Formula; System; Method; Remark; Result
TiN(100) (clean surface); "reaction [C2H3O2]* + Ru(EtCp)(NC4H4) → EtCp* + [C2H3O2]Ru(NC4H4)* (Ru(EtCp)(NC4H4) = (ethylcyclopentadienyl)(pyrrolyl)ruthenium) at a full inhibitor layer of acetic acid (bound by AcOH → C2H3O2* + ½ H2; 5.6 per nm²), 1.78 nm² cell"; optB88-vdW//r²SCAN+rVV10; "not checked against measurements; from a constrained structure, not a true saddle"; energy of the transition state with respect to the separated reactants 4.49 eV
amorphous HfO2 with 6.7 OH per nm²; reaction O-H* + Hf(OiPr)4 → O-Hf(OiPr)3* + iPrOH (Hf(OiPr)4 = tetraisopropoxohafnium), 2.39 nm² cell, gas at 10 Pa; transition-state theory on rev-vdW-DF2//r²SCAN+rVV10; "this method missed its lab check on sticking probabilities; one patch of a glass that a learned potential made"; "activation energy of the reaction from the adsorbed state, from the local Arrhenius slope at 250 °C 0.68 eV; log10 of the surface reaction rate constant relative to the adsorbed state, k in s⁻¹, T = 250 °C 6.2; log10 of the backward rate constant (s⁻¹) at 250 °C 13.0; log10 of the reaction probability at 250 °C 0.0"
a-SiO₂ (4.1 OH/nm²); "reaction O-H* + Ir(acac)3 → O-Ir(acac)2* + Hacac (Ir(acac)3 = tris(acetylacetonato)iridium) at a full inhibitor layer of (dimethylamino)trimethylsilane (bound by SiMe3(NMe2) + H* → SiC3H9* + C2H7N; 2.8 per nm²), less one molecule per cell,, 1.45 nm² cell, gas at 10 Pa"; transition-state theory on ωB97M-V//r²SCAN+rVV10; "not checked against measurements; from a constrained structure, not a true saddle; one patch of a glass that a learned potential made; the slab has a lower form; the top may be a constrained point on the way into the layer; with estimated vibrations"; "activation energy of the reaction from the adsorbed state, from the local Arrhenius slope at 250 °C 1.22 eV; log10 of the surface reaction rate constant relative to the adsorbed state, k in s⁻¹, T = 250 °C -1.2; log10 of the backward rate constant (s⁻¹) at 250 °C 10.2; log10 of the reaction probability at 250 °C -14.0"